[DFT-r2SCAN] C40 TaSi₂, (112̄2) face: E_surf = 2.3 J/m2
[DFT-HSE06] MgCdZn3O5 (Pna21): computed E_gap = 2.5 eV